Relaxed structures from a DFT study of an As vacancy near the interface of pseudomorphic In0.5Ga0.5P on GaAs(001)

They can include metastable forms and reference structures, such as a clean host or a free molecule. Learned potentials proposed many of the starting structures, and made any amorphous part.

A periodic cell (As95Ga152In40P96, charge +1), relaxed in HSE06:
383
Lattice="11.3359 11.3359 0 -11.3359 11.3359 0 0 0 33.8213" pbc="T T T"
Ga 0 0.002 0.641
Ga -2.835 2.836 0.611
Ga 2.834 2.836 0.611
Ga -5.67 5.671 0.645
Ga 0 5.671 0.644
Ga 5.669 5.671 0.645
Ga -8.502 8.504 0.611
Ga -2.835 8.505 0.614
Ga 2.835 8.506 0.614
Ga 8.503 8.505 0.611
Ga -5.668 11.338 0.645
Ga 0 11.342 0.649
Ga 5.668 11.339 0.645
Ga -2.832 14.173 0.615
Ga 2.833 14.174 0.615
Ga 0 17.007 0.645
As 1.405 1.442 2.046
As -1.408 4.235 2.048
As 1.405 7.111 2.049
As 7.075 7.112 2.05
As -7.076 9.902 2.048
As -4.263 12.779 2.05
As 7.073 12.779 2.049
As -7.075 15.57 2.048
As 1.405 18.447 2.05
As -1.407 21.239 2.048
As -4.265 7.111 2.05
As -1.408 9.904 2.052
As 4.262 9.904 2.052
As 1.405 12.783 2.056
As -1.405 15.572 2.053
As 4.259 15.572 2.052
Ga -2.835 5.675 3.443
Ga 2.835 5.675 3.442
Ga -8.502 11.343 3.442
Ga -2.835 11.344 3.448
Ga 2.836 11.345 3.448
Ga 8.504 11.344 3.443
Ga -2.832 17.013 3.446
Ga 2.834 17.013 3.448
Ga 0 2.841 3.482
Ga -5.67 8.51 3.488
Ga 0 8.509 3.486
Ga 5.671 8.511 3.487
Ga -5.668 14.177 3.485
Ga 0.001 14.182 3.496
Ga 5.669 14.178 3.486
Ga 0.001 19.847 3.485
As -4.247 4.269 4.887
As 1.421 4.268 4.883
As -1.424 7.086 4.885
As 4.247 7.086 4.885
As -9.915 9.938 4.886
As -4.25 9.937 4.89
As 1.421 9.936 4.887
As 7.093 9.938 4.888
As -7.092 12.754 4.885
As -1.425 12.755 4.892
As 4.248 12.756 4.891
As 9.914 12.755 4.885
As -4.247 15.604 4.886
As 1.423 15.612 4.899
As -1.421 18.426 4.889
As 4.243 18.425 4.891
Ga 0.002 0.015 6.304
Ga -2.832 2.846 6.301
Ga 2.832 2.844 6.299
Ga -5.668 5.679 6.306
Ga -0.001 5.678 6.302
Ga 5.67 5.68 6.304
Ga -8.504 8.518 6.307
Ga -2.836 8.511 6.302
Ga 2.836 8.513 6.3
Ga 8.509 8.519 6.306
Ga -5.673 11.348 6.309
Ga 0 11.346 6.307
Ga 5.676 11.352 6.309
Ga -2.838 14.183 6.307
Ga 2.841 14.185 6.308
Ga 0.002 17.03 6.318
As 1.416 1.433 7.727
As -1.418 4.264 7.725
As 4.25 4.262 7.722
As -4.255 7.1 7.727
As 1.416 7.098 7.722
As 7.089 7.099 7.722
As -7.092 9.936 7.733
As -1.42 9.928 7.726
As 4.255 9.93 7.722
As 9.925 9.939 7.733
As -4.261 12.77 7.731
As 1.417 12.767 7.724
As 7.092 12.771 7.733
As -1.415 15.599 7.727
As 4.258 15.6 7.735
As 1.412 18.458 7.746
Ga -0.001 2.851 9.14
Ga -2.839 5.68 9.143
Ga 2.833 5.68 9.136
Ga -5.675 8.515 9.141
Ga -0.003 8.509 9.138
Ga 5.681 8.523 9.135
Ga -2.84 11.348 9.14
Ga 2.843 11.355 9.136
Ga -5.682 14.185 9.149
Ga 0.001 14.182 9.143
Ga -2.824 17.026 9.14
Ga 2.831 17.022 9.141
Ga -8.51 11.354 9.155
Ga 8.516 11.36 9.154
Ga 5.684 14.189 9.155
Ga 0.008 19.891 9.176
As -1.406 1.451 10.585
As -4.235 4.267 10.588
As 1.416 4.266 10.562
As -7.097 7.108 10.563
As -1.424 7.101 10.563
As 4.258 7.101 10.553
As -4.261 9.935 10.562
As 1.412 9.937 10.551
As 7.094 9.936 10.563
As -9.932 9.995 10.626
As -7.103 12.778 10.583
As -1.417 12.762 10.56
As 4.258 12.769 10.564
As -4.241 15.593 10.557
As 1.419 15.596 10.56
As -1.406 18.443 10.567
Ga 2.784 2.831 12.005
Ga -2.805 2.856 12.022
Ga -0.032 5.652 11.968
Ga 5.704 5.705 11.954
Ga -8.512 8.527 11.985
Ga -2.851 8.513 11.978
Ga 2.856 8.542 11.951
Ga 8.527 8.537 11.978
Ga -5.682 11.348 11.978
Ga -0.003 11.346 11.978
Ga 5.683 11.358 11.975
Ga -2.827 14.178 11.982
Ga 2.834 14.179 11.98
Ga 0.008 17.017 11.975
Ga 5.65 17.018 11.972
Ga 0.013 0.122 12.082
As -4.285 7.107 13.387
As 1.379 7.123 13.358
As -1.429 9.931 13.392
As 4.256 9.944 13.396
As -7.114 9.961 13.408
As 9.931 9.96 13.415
As -4.245 12.748 13.397
As 1.423 12.749 13.396
As 7.095 12.765 13.409
As -7.056 15.573 13.373
As -1.41 15.599 13.394
As 4.241 15.602 13.399
As -4.219 18.433 13.395
As 1.423 18.425 13.401
As -1.395 4.285 13.469
As 1.361 1.615 13.591
Ga 3.076 5.935 14.571
Ga -2.876 5.699 14.808
Ga -5.697 8.521 14.799
Ga -0.03 8.517 14.817
Ga 5.715 8.546 14.775
Ga -2.833 11.337 14.839
Ga 2.833 11.343 14.836
Ga -8.556 11.369 14.821
Ga 8.536 11.386 14.84
Ga -5.625 14.187 14.811
Ga 0.006 14.172 14.796
Ga 5.662 14.181 14.802
Ga -2.805 17.018 14.828
Ga 2.83 17.009 14.837
Ga 0.005 19.849 14.799
Ga 0.081 3.235 15.194
As -7.078 7.105 16.236
As -1.392 7.053 16.213
As -4.243 9.874 16.227
As 1.407 9.893 16.226
As 7.101 9.928 16.239
As -7.045 12.749 16.204
As -1.396 12.766 16.229
As 4.257 12.773 16.233
As -4.216 15.564 16.231
As 1.408 15.565 16.234
As 7.077 15.563 16.233
As -1.395 18.448 16.238
As 1.409 21.239 16.241
As -1.374 1.503 16.251
As 4.307 7.133 16.255
Ga 0.034 5.343 17.321
Ga 0.003 11.325 17.637
Ga 5.641 11.317 17.635
Ga 11.311 11.328 17.617
Ga -5.625 16.979 17.619
Ga 0.006 17 17.638
Ga 5.664 16.989 17.629
Ga -2.811 8.461 17.669
Ga 2.788 8.465 17.669
Ga -5.635 11.298 17.654
Ga 8.464 14.126 17.691
Ga -2.807 14.154 17.677
Ga 2.83 14.164 17.671
Ga -2.832 19.836 17.667
Ga 2.832 19.83 17.671
Ga -8.283 13.933 17.892
P 1.433 6.827 18.796
P -1.467 4.294 18.904
P 4.169 9.964 18.949
P 4.202 4.334 18.956
P -4.192 6.982 18.953
P -7.134 9.989 18.968
P -1.461 9.971 18.951
P 9.858 9.999 18.968
P -9.887 12.637 18.998
P 7.103 12.639 18.976
P -4.175 12.652 18.962
P 1.472 12.657 18.961
P -1.465 15.665 18.967
P 4.189 15.663 18.963
P -4.196 18.331 18.962
P 1.474 18.333 18.967
In 0.014 8.387 20.271
In -0.029 2.841 20.379
Ga -2.815 5.647 20.369
Ga 2.787 5.654 20.376
In -5.657 8.479 20.373
In 5.654 8.489 20.369
Ga -8.482 11.298 20.435
Ga -2.816 11.305 20.404
Ga 2.821 11.306 20.394
Ga 8.485 11.321 20.404
In -5.642 14.137 20.387
In 0.005 14.157 20.373
In 5.648 14.156 20.377
Ga -2.83 16.995 20.4
Ga 2.833 16.994 20.404
In -0.004 19.828 20.37
P 1.522 9.828 21.739
P -4.114 4.214 21.776
P 1.537 4.213 21.796
P -1.533 7.074 21.775
P 4.103 7.075 21.77
P -9.798 9.882 21.809
P -4.119 9.883 21.796
P 7.199 9.881 21.798
P 4.109 12.745 21.795
P -7.205 12.759 21.807
P -1.538 12.753 21.794
P 9.786 12.752 21.797
P -4.125 15.563 21.798
P 1.543 15.558 21.799
P -1.546 18.431 21.799
P 4.13 18.426 21.799
In -0.004 5.652 23.201
In 5.651 5.656 23.191
Ga -2.822 8.48 23.22
Ga 2.821 8.479 23.214
In -5.657 11.315 23.205
In 0.005 11.287 23.165
In 5.659 11.322 23.198
Ga 2.828 14.15 23.231
Ga -8.505 14.158 23.239
Ga -2.831 14.15 23.231
Ga 8.496 14.156 23.23
In -0.001 16.992 23.198
In 5.679 16.984 23.188
Ga -2.842 19.824 23.234
Ga 2.84 19.82 23.239
In -0.005 22.662 23.204
P -1.533 4.24 24.63
P 4.135 4.244 24.633
P -4.132 7.064 24.621
P 1.526 7.064 24.628
P -7.195 9.912 24.633
P -1.527 9.905 24.622
P 4.126 9.902 24.617
P 9.801 9.911 24.63
P -9.809 12.736 24.633
P -4.136 12.736 24.632
P 1.52 12.715 24.61
P 7.191 12.734 24.627
P -1.533 15.579 24.626
P 4.141 15.576 24.621
P -4.151 18.401 24.624
P 1.528 18.403 24.631
Ga -2.834 5.656 26.05
In -5.661 8.486 26.046
In 5.66 8.491 26.046
Ga -2.829 11.321 26.046
Ga 2.828 11.319 26.041
Ga 8.497 11.326 26.049
In -0.001 14.147 26.036
In 5.666 14.159 26.049
Ga -2.84 16.992 26.045
Ga 2.837 16.989 26.044
In -0.002 19.828 26.05
In -0.002 2.824 26.054
Ga 2.83 5.659 26.053
In 0 8.489 26.05
Ga -8.501 11.326 26.052
In -5.668 14.159 26.051
P -4.141 4.247 27.464
P 1.527 4.248 27.468
P -1.531 7.069 27.466
P 4.135 7.07 27.466
P -9.809 9.916 27.464
P -4.137 9.914 27.462
P 1.527 9.914 27.464
P 7.191 9.915 27.461
P -7.198 12.739 27.466
P -1.53 12.736 27.462
P 4.133 12.734 27.458
P 9.802 12.737 27.465
P -4.141 15.584 27.465
P 1.527 15.576 27.453
P -1.535 18.405 27.46
P 4.139 18.404 27.46
In -0.001 5.662 28.906
Ga -2.833 8.495 28.868
Ga 2.832 8.496 28.869
In -5.666 11.328 28.901
In 0 11.329 28.902
In 5.664 11.329 28.9
Ga -8.502 14.164 28.869
Ga -2.833 14.162 28.865
Ga 2.832 14.16 28.862
Ga 8.5 14.164 28.868
In -5.669 16.998 28.903
In 0 16.993 28.893
In 5.667 16.997 28.902
Ga -2.837 19.831 28.864
Ga 2.835 19.829 28.863
In -0.001 22.665 28.903
P -1.545 4.227 30.301
P 4.125 4.228 30.301
P -4.128 7.1 30.299
P 1.54 7.101 30.302
P -7.211 9.894 30.297
P -1.543 9.896 30.3
P 4.123 9.896 30.3
P 9.79 9.894 30.297
P -9.796 12.767 30.299
P -4.126 12.767 30.299
P 1.54 12.768 30.299
P 7.206 12.767 30.298
P -1.543 15.563 30.296
P 4.122 15.561 30.296
P -4.128 18.436 30.299
P 1.54 18.432 30.293
In 0 2.832 31.732
Ga -2.835 5.667 31.7
Ga 2.834 5.667 31.701
In -5.668 8.5 31.731
In 0 8.502 31.735
In 5.668 8.501 31.731
Ga -8.501 11.333 31.697
Ga -2.833 11.335 31.7
Ga 2.833 11.335 31.7
Ga 8.5 11.333 31.697
In -5.666 14.168 31.732
In 0 14.169 31.731
In 5.666 14.168 31.73
Ga -2.833 17.002 31.697
Ga 2.833 17.001 31.696
In 0 19.834 31.727
P -4.198 4.335 33.138
P 1.472 4.335 33.138
P -1.476 7.002 33.139
P 4.194 7.003 33.139
P -9.864 10.001 33.135
P -4.196 10.003 33.138
P 1.472 10.005 33.142
P 7.14 10.003 33.138
P -7.142 12.669 33.137
P -1.474 12.671 33.139
P 4.192 12.671 33.14
P 9.86 12.669 33.136
P -4.194 15.671 33.138
P 1.472 15.671 33.138
P -1.474 18.337 33.137
P 4.192 18.337 33.136

A periodic cell (As95Ga152In40P96, net moment 1 μB), relaxed in HSE06:
383
Lattice="11.3359 11.3359 0 -11.3359 11.3359 0 0 0 33.8213" pbc="T T T"
Ga 0 0.002 0.643
Ga -2.834 2.836 0.613
Ga 2.834 2.836 0.613
Ga -5.669 5.671 0.646
Ga 0 5.671 0.646
Ga 5.669 5.671 0.647
Ga -8.502 8.504 0.613
Ga -2.834 8.505 0.616
Ga 2.835 8.506 0.617
Ga 8.503 8.505 0.613
Ga -5.668 11.339 0.647
Ga 5.668 11.339 0.647
Ga -2.832 14.173 0.617
Ga 2.834 14.173 0.617
Ga 0 17.007 0.647
Ga 0.001 11.342 0.651
As 1.405 1.442 2.048
As -1.407 4.234 2.049
As -7.076 9.902 2.05
As -7.074 15.571 2.05
As -1.406 21.239 2.049
As -4.264 7.111 2.051
As 1.406 7.111 2.051
As 7.075 7.112 2.052
As -1.407 9.903 2.053
As 4.263 9.904 2.053
As -4.263 12.779 2.051
As 1.406 12.782 2.058
As 7.074 12.779 2.05
As -1.405 15.572 2.054
As 4.261 15.572 2.053
As 1.406 18.447 2.051
Ga -2.833 5.675 3.448
Ga 2.835 5.675 3.448
Ga -8.502 11.343 3.447
Ga 8.505 11.344 3.448
Ga 0.001 2.841 3.488
Ga -5.669 8.51 3.491
Ga 0.001 8.509 3.49
Ga 5.672 8.511 3.493
Ga -2.834 11.344 3.451
Ga 2.837 11.344 3.453
Ga -5.668 14.177 3.49
Ga 0.002 14.183 3.499
Ga 5.67 14.178 3.49
Ga -2.832 17.014 3.451
Ga 2.835 17.013 3.451
Ga 0.002 19.848 3.489
As -1.421 1.42 4.888
As -4.245 4.268 4.89
As 1.422 4.268 4.888
As -1.422 7.085 4.888
As 4.247 7.086 4.889
As -9.915 9.939 4.89
As -4.249 9.937 4.892
As 1.423 9.935 4.89
As 7.094 9.938 4.892
As -7.092 12.755 4.888
As -1.423 12.755 4.893
As 4.251 12.755 4.893
As -4.246 15.605 4.889
As 1.425 15.612 4.901
As -1.42 18.427 4.892
As 4.244 18.424 4.893
Ga 0.004 0.018 6.314
Ga -2.829 2.847 6.31
Ga 2.834 2.845 6.309
Ga -5.667 5.679 6.312
Ga 0.002 5.679 6.311
Ga 5.67 5.679 6.313
Ga -8.503 8.518 6.311
Ga -2.834 8.511 6.308
Ga 2.837 8.511 6.309
Ga 8.509 8.519 6.314
Ga -5.672 11.349 6.314
Ga 0.002 11.346 6.311
Ga 5.677 11.35 6.317
Ga -2.837 14.183 6.311
Ga 2.842 14.183 6.314
Ga 0.004 17.031 6.322
As 1.416 1.437 7.734
As -1.414 4.264 7.732
As 4.25 4.263 7.729
As -4.253 7.098 7.73
As 1.418 7.096 7.73
As 7.09 7.1 7.728
As -7.093 9.937 7.735
As -1.417 9.928 7.727
As 4.258 9.928 7.728
As 9.925 9.941 7.738
As -4.26 12.771 7.733
As 1.421 12.764 7.728
As 7.094 12.771 7.738
As -1.411 15.599 7.727
As 4.26 15.599 7.739
As 1.411 18.461 7.75
Ga -5.674 8.516 9.144
Ga 0.001 8.513 9.148
Ga 5.676 8.517 9.149
Ga -2.838 11.348 9.142
Ga 2.84 11.345 9.149
Ga 0.003 14.18 9.144
Ga -2.823 17.022 9.146
Ga 2.83 17.022 9.145
Ga 0.009 2.861 9.159
Ga -2.833 5.681 9.152
Ga 2.833 5.677 9.155
Ga -8.507 11.359 9.163
Ga 8.517 11.361 9.166
Ga -5.677 14.187 9.159
Ga 5.685 14.188 9.164
Ga 0.009 19.896 9.188
As -1.403 1.454 10.591
As -4.232 4.267 10.593
As 1.419 4.269 10.586
As -7.099 7.11 10.564
As -1.418 7.102 10.567
As 4.261 7.098 10.564
As -4.261 9.935 10.561
As 1.425 9.921 10.566
As 7.094 9.935 10.568
As -9.934 10.005 10.634
As -7.104 12.782 10.586
As -1.412 12.76 10.559
As 4.259 12.765 10.568
As -4.24 15.599 10.561
As 1.419 15.595 10.563
As -1.407 18.445 10.569
Ga -2.799 2.86 12.034
Ga 2.82 2.853 12.038
Ga -0.003 5.695 11.998
Ga 5.687 5.69 11.979
Ga -8.512 8.534 11.988
Ga -2.846 8.515 11.977
Ga 2.843 8.501 11.993
Ga 8.524 8.535 11.989
Ga 0.001 11.337 11.975
Ga 5.678 11.35 11.987
Ga -5.679 11.354 11.977
Ga -2.827 14.177 11.977
Ga 2.833 14.174 11.984
Ga 0.006 17.016 11.979
Ga 5.65 17.019 11.974
Ga 0.021 0.143 12.104
As 4.261 4.287 13.399
As -4.289 7.112 13.385
As 1.446 7.063 13.416
As -1.421 9.925 13.392
As 4.257 9.932 13.4
As -7.118 9.971 13.409
As 9.93 9.967 13.417
As -4.237 12.746 13.395
As 1.425 12.741 13.397
As 7.097 12.763 13.411
As -1.411 15.598 13.395
As 4.241 15.6 13.4
As -4.222 18.433 13.396
As 1.422 18.428 13.401
As -1.39 4.303 13.464
As 1.357 1.649 13.611
Ga -2.877 5.705 14.807
Ga -5.7 8.527 14.795
Ga -0.003 8.483 14.777
Ga 5.686 8.509 14.793
Ga -2.826 11.334 14.831
Ga 2.83 11.324 14.839
Ga -8.562 11.387 14.82
Ga -5.638 14.208 14.767
Ga 0.006 14.168 14.792
Ga 5.662 14.178 14.804
Ga -2.815 17.015 14.829
Ga 2.829 17.009 14.835
Ga 0.002 19.853 14.8
Ga 2.769 5.565 14.912
Ga 8.529 11.381 14.853
Ga 0.065 3.302 15.24
As -1.378 1.508 16.246
As -7.079 7.107 16.234
As -1.393 7.062 16.203
As 4.268 7.085 16.199
As -4.242 9.876 16.224
As 1.407 9.869 16.222
As 7.09 9.916 16.231
As -7.03 12.755 16.19
As -1.394 12.763 16.228
As 4.255 12.766 16.23
As -4.231 15.564 16.227
As 1.408 15.563 16.231
As 7.077 15.562 16.232
As -1.398 18.449 16.235
As 1.408 21.246 16.238
Ga -0.002 5.306 17.285
Ga 2.817 8.427 17.641
Ga -5.634 11.305 17.643
Ga 0.009 11.311 17.622
Ga 5.639 11.305 17.631
Ga 11.31 11.339 17.612
Ga -5.64 17.018 17.594
Ga 0.004 17.002 17.632
Ga 5.664 16.989 17.625
Ga -2.81 8.46 17.659
Ga 8.502 8.507 17.663
Ga 8.459 14.119 17.695
Ga -2.813 14.161 17.662
Ga 2.83 14.159 17.665
Ga 2.83 19.835 17.665
Ga -8.263 13.958 17.865
P 1.423 6.802 18.769
P -1.492 4.294 18.917
P -1.459 9.968 18.946
P 4.162 9.955 18.942
P 4.216 4.343 18.951
P -4.195 6.984 18.952
P -7.135 9.995 18.961
P 9.861 10.004 18.965
P 7.094 12.633 18.976
P -9.879 12.659 18.976
P -4.172 12.652 18.958
P 1.471 12.651 18.955
P -1.465 15.664 18.961
P 4.187 15.663 18.96
P -4.19 18.333 18.959
P 1.473 18.335 18.963
In 0.02 8.368 20.245
In -0.033 2.844 20.368
Ga -2.828 5.643 20.373
Ga 2.78 5.65 20.356
In -5.66 8.483 20.363
In 5.654 8.487 20.356
Ga -8.484 11.313 20.418
Ga -2.813 11.303 20.394
Ga 2.82 11.297 20.384
Ga 8.483 11.321 20.4
In -5.639 14.142 20.375
In 0.005 14.155 20.362
In 5.643 14.152 20.373
Ga -2.828 16.999 20.391
Ga 2.832 16.995 20.398
In -0.004 19.832 20.363
P 1.516 9.819 21.729
P -4.127 4.212 21.783
P 1.535 4.212 21.791
P -1.535 7.075 21.769
P 4.099 7.072 21.759
P -9.796 9.89 21.8
P -4.12 9.884 21.791
P 7.197 9.879 21.796
P 4.104 12.741 21.792
P -7.203 12.764 21.8
P -1.537 12.752 21.789
P 9.785 12.753 21.794
P -4.121 15.564 21.795
P 1.541 15.556 21.795
P -1.543 18.432 21.797
P 4.128 18.429 21.795
In -0.007 5.652 23.191
In 5.648 5.657 23.179
Ga -2.822 8.479 23.212
Ga 2.82 8.476 23.203
In -5.658 11.318 23.196
In 0.005 11.281 23.154
In 5.657 11.32 23.191
Ga 2.825 14.147 23.225
Ga -8.506 14.16 23.231
Ga -2.83 14.151 23.224
Ga 8.494 14.156 23.225
In 0 16.992 23.192
In 5.671 16.985 23.187
Ga -2.843 19.824 23.228
Ga 2.839 19.826 23.23
In -0.006 22.663 23.197
P -1.534 4.241 24.627
P 4.135 4.245 24.628
P -4.134 7.064 24.618
P 1.525 7.063 24.623
P -7.195 9.914 24.629
P -1.528 9.905 24.619
P 4.123 9.9 24.612
P 9.8 9.911 24.628
P -9.809 12.736 24.629
P -4.137 12.737 24.628
P 1.517 12.711 24.606
P 7.19 12.733 24.625
P -1.532 15.58 24.623
P 4.135 15.575 24.621
P -4.152 18.399 24.619
P 1.528 18.406 24.627
In -0.003 2.825 26.048
Ga -2.835 5.656 26.045
Ga 2.829 5.658 26.046
In -5.662 8.487 26.041
In 0 8.488 26.044
In 5.658 8.49 26.039
Ga -8.502 11.327 26.047
Ga -2.83 11.321 26.041
Ga 2.827 11.317 26.036
Ga 8.496 11.326 26.045
In -0.001 14.145 26.031
In -5.668 14.16 26.045
In 5.664 14.158 26.044
Ga -2.841 16.991 26.04
Ga 2.834 16.99 26.041
In -0.002 19.828 26.045
P -4.142 4.247 27.462
P 1.526 4.248 27.465
P -1.532 7.069 27.463
P 4.134 7.07 27.463
P -9.809 9.916 27.462
P -4.138 9.915 27.46
P 1.526 9.913 27.462
P 7.189 9.914 27.458
P -7.198 12.74 27.464
P -1.531 12.736 27.46
P 4.131 12.733 27.455
P 9.802 12.738 27.463
P -4.142 15.584 27.463
P 1.525 15.576 27.451
P -1.536 18.405 27.457
P 4.139 18.405 27.458
In -0.001 5.662 28.902
Ga -2.834 8.495 28.865
Ga 2.832 8.495 28.866
In -5.666 11.328 28.898
In 0 11.328 28.899
In 5.663 11.329 28.896
Ga -8.503 14.164 28.866
Ga -2.834 14.162 28.863
Ga 2.831 14.16 28.859
Ga 8.499 14.164 28.864
In -5.67 16.998 28.9
In -0.002 16.992 28.89
In 5.667 16.997 28.899
Ga -2.838 19.83 28.861
Ga 2.835 19.83 28.861
In -0.001 22.666 28.899
P -1.545 4.227 30.299
P 4.124 4.228 30.3
P -4.128 7.1 30.298
P 1.54 7.101 30.301
P -7.211 9.895 30.296
P -1.544 9.896 30.299
P 4.122 9.896 30.299
P 9.79 9.894 30.295
P -9.796 12.768 30.298
P -4.127 12.767 30.298
P 1.54 12.768 30.297
P 7.205 12.767 30.296
P -1.544 15.563 30.296
P 4.122 15.561 30.294
P -4.128 18.436 30.298
P 1.539 18.432 30.291
In 0 2.833 31.731
Ga -2.835 5.667 31.699
Ga 2.834 5.667 31.7
In -5.668 8.501 31.731
In 0 8.502 31.734
In 5.668 8.501 31.731
Ga -8.502 11.333 31.697
Ga -2.833 11.335 31.7
Ga 2.833 11.335 31.7
Ga 8.5 11.334 31.696
In -5.666 14.168 31.732
In 0 14.169 31.731
In 5.666 14.168 31.73
Ga -2.834 17.002 31.698
Ga 2.832 17.001 31.696
In 0 19.834 31.726
P -4.197 4.335 33.137
P 1.472 4.335 33.138
P -1.476 7.002 33.139
P 4.194 7.003 33.139
P -9.864 10.001 33.135
P -4.196 10.003 33.138
P 1.473 10.005 33.142
P 7.14 10.003 33.138
P -7.142 12.669 33.137
P -1.474 12.671 33.14
P 4.192 12.671 33.139
P 9.86 12.669 33.136
P -4.194 15.671 33.139
P 1.472 15.671 33.138
P -1.474 18.338 33.137
P 4.192 18.337 33.136
